BaZnMnF6(10-10) (space group P312), terminated by half a layer of BaF2 over Zn, from the bulk band edges / HSE06 / electron affinity: 1.88 eV
Heusler Rh2CuSn (space group Fm-3m), isolated Mn impurity / r²SCAN (remark: it replaces Cu) / enthalpy of solution at saturation: -0.07 eV / volume change: 2.7 Å³ per solute atom / μ_solute: 4.0 μ_B
TiSi2O6 (space group C2/c), interstitial Ti / HSE06 (remark: further charges may be stable) / transition level ε(4+/3+) measured from the VBM: 0.91 eV / transition level ε(4+/3+) measured down from the CBM: 4.31 eV / transition level ε(3+/2+) measured from the VBM: 3.11 eV / transition level ε(3+/2+) measured down from the CBM: 2.10 eV / transition level ε(2+/+) measured from the VBM: 3.22 eV / transition level ε(2+/+) measured down from the CBM: 2.00 eV
Zn4SeS3 (space group P-43m), Al dopant on a Zn site / r2SCAN with HSE06 band edges / transition level ε(+/0) measured from the VBM: 3.00 eV / transition level ε(+/0) measured down from the CBM: 0.03 eV
B33 ZrPt, neutral vacancy on the Zr sublattice, in the zirconium-rich limit / r²SCAN / formation energy E_f: 3.98 eV
Pu2C3-type Y2C3, isolated Zn impurity / r²SCAN (remark: it replaces C) / enthalpy of solution at saturation: 2.24 eV / volume change: 12.8 Å³ per solute atom / strongest impurity–vacancy binding energy (vacancy on a neighbouring site): 2.63 eV
1T-ZrS2 (space group P-3m1), Sc dopant on a Zr site, defect formation energy minimized over growth conditions / r2SCAN+rVV10 with HSE06 band edges / energy of defect formation with the Fermi level at the gap centre: 0.50 eV
AgInGeTe4 (space group I-4), In-on-Ag antisite defect / HSE06 (remark: further charges may be stable) / transition level ε(2+/0) measured from the VBM: 0.97 eV / transition level ε(2+/0) measured down from the CBM: 0.37 eV